Simulation summary

At the HSE06//r²SCAN+rVV10 level, GaN(10-10) (initially clean) + 1.0 HBr(ads) per nm² (0.99 nm² slab cell) shows a valence-band maximum (VBM) of the upper half-slab on the absolute vacuum scale of -6.77 eV and an E_CBM − E_vac for the slab's top half of -3.89 eV.

At the r²SCAN+rVV10 level, initially bare tetragonal SrTiO3(001), SrO-ended, after replacing 2.5 O per nm² by S (1.21 nm² slab cell) shows a valence-band maximum (VBM) of the upper half-slab on the absolute vacuum scale of -5.59 eV and an E_CBM − E_vac for the slab's top half of -3.41 eV.